DFT results

- monoclinic ZrO2, Se incorporated on the O sublattice (Se_O), charge +3, spin 1/2, on the O site with 3 Zr at a mean 2.09 Å, about C1 symmetry, nucleus: Zr with 7 O at 2.03 to 2.30 Å and 1 Se at 3.54 Å, 3.54 Å from the atom with the most spin: DD-PBE0 on HSE06 geometries (remark: this charge is never the stable one) spin-up minus spin-down electron count in the atom's Voronoi cell 0.004 electrons
- diamond cubic Si [Fd-3m], Ga on Si's site next to interstitial Ni, charge 0, spin 1/2, about Cs symmetry, nucleus: Si with 4 Si at 2.34 to 2.36 Å, 4.51 Å from the atom with the most spin, mean of 2 alike: DD-PBE0 on HSE06 geometries spin-up minus spin-down electron count in the atom's Voronoi cell 0.022 electrons
- hafnium zirconium oxide HfZrO4 [Pc, monoclinic], La–Ta defect pair (La_Zr–Ta_Hf), polar orthorhombic phase, Hf and Zr in alternate (001) planes, charge -1, spin 1/2, about C1 symmetry, nucleus: Hf with 7 O at 2.05 to 2.26 Å, 3.83 Å from the atom with the most spin: r2SCAN on HSE06 geometries spin-up minus spin-down electron count in the atom's Voronoi cell 0.004 electrons
- monoclinic HfO2, Nb–Sr defect pair (Nb_Hf–Sr_Hf), charge -2, spin 1/2, about C1 symmetry, nucleus: Hf with 7 O at 2.07 to 2.26 Å, 3.43 Å from the atom with the most spin: PBEsol on HSE06 geometries spin-up minus spin-down electron count in the atom's Voronoi cell 0.013 electrons
- 4H-SiC [P6_3mc, hexagonal], Mg–C defect pair (Mg_Si–C_i), 4H polytype, charge +1, spin 1/2, on the quasi-cubic site of Si, about Cs symmetry, nucleus: Si with 4 C at 1.87 to 1.95 Å, 3.04 Å from the atom with the most spin, mean of 2 alike: DFT-HSE06 spin-up minus spin-down electron count in the atom's Voronoi cell 0.016 electrons, PAW-sphere s spin population of the atom 0.002 electrons, local p-channel spin population (PAW-sphere projection) 0.005 electrons, integrated d spin density inside the atomic PAW sphere 0.002 electrons
- hexagonal La2O3, Hf–vacancy defect pair (Hf_La–V_La), charge -3, spin 1/2, about C1 symmetry, nucleus: La with 7 O at 2.39 to 2.74 Å, 3.88 Å from the atom with the most spin: PBEsol on HSE06 geometries (remark: not fully relaxed; probably depends on the cell's size) spin-up minus spin-down electron count in the atom's Voronoi cell 0.097 electrons
- C-type Y2O3, N–vacancy defect pair (N_O–V_O), charge +2, spin 1/2, about C1 symmetry, nucleus: Y with 5 O at 2.22 to 2.34 Å and 1 N at 2.39 Å, 2.39 Å from the atom with the most spin: r2SCAN on HSE06 geometries spin-up minus spin-down electron count in the atom's Voronoi cell -0.003 electrons
- zinc-blende GaAs, Si–vacancy defect pair (Si_As–V_As), charge -1, spin 1/2, about C1 symmetry, nucleus: Si with 4 Ga at 2.35 to 2.41 Å, part of the defect, 4.6 Å from the atom with the most spin: DD-PBE0 on HSE06 geometries (remark: this charge is never the stable one) spin-up minus spin-down electron count in the atom's Voronoi cell 0.002 electrons
- diamond-cubic Ge [Fd-3m], Bi on Ge's site next to a vacancy of Ge, at the measured lattice, charge -2, spin 1/2, about Cs symmetry, nucleus: Bi with 4 Ge at 2.73 to 3.20 Å, part of the defect, 3.29 Å from the atom with the most spin: r2SCAN on HSE06 geometries (remark: probably depends on the cell's size; sensitive to the k-mesh) spin-up minus spin-down electron count in the atom's Voronoi cell 0.001 electrons
- alpha-Al2O3 [R-3c], N on O's site next to interstitial Cu, charge +2, spin 1, about C1 symmetry, nucleus: Cu with 5 O at 1.93 to 2.01 Å, 1 N at 1.94 Å and 2 Al at 2.26 to 2.28 Å, part of the defect and with the most spin: DFT-HSE06 spin-up minus spin-down electron count in the atom's Voronoi cell 0.903 electrons, PAW-sphere s spin population of the atom -0.007 electrons, local p-channel spin population (PAW-sphere projection) -0.004 electrons, integrated d spin density inside the atomic PAW sphere 0.910 electrons
- zinc-blende GaP [F-43m, cubic], Cu incorporated on the Ga sublattice (Cu_Ga), charge 0, spin 1, about C3v symmetry, nucleus: Ga with 4 P at 2.36 to 2.38 Å, 3.81 Å from the atom with the most spin, mean of 6 alike: r2SCAN on HSE06 geometries (remark: sensitive to the k-mesh) spin-up minus spin-down electron count in the atom's Voronoi cell 0.013 electrons
- wurtzite AlN [P6_3mc, hexagonal], vanadium incorporated on the Al sublattice, charge -1, spin 3/2, about C1 symmetry, nucleus: V with 4 N at 2.06 to 2.11 Å, part of the defect and with the most spin: DD-PBE0 on HSE06 geometries spin-up minus spin-down electron count in the atom's Voronoi cell 2.558 electrons
- hexagonal GaN, Ca–Mn defect pair (Ca_Ga–Mn_Ga), charge +1, spin 1, about Cs symmetry, nucleus: Mn with 4 N at 1.73 to 1.83 Å, part of the defect and with the most spin: DD-PBE0 on HSE06 geometries spin-up minus spin-down electron count in the atom's Voronoi cell 2.013 electrons
- rutile TiO2 [P42/mnm], Co on Ti's site, charge +1, spin 1, about C1 symmetry, nucleus: O with 3 Ti at 1.90 to 2.02 Å, 2.83 Å from the atom with the most spin: r2SCAN on HSE06 geometries (remark: this charge is never the stable one) spin-up minus spin-down electron count in the atom's Voronoi cell 0.017 electrons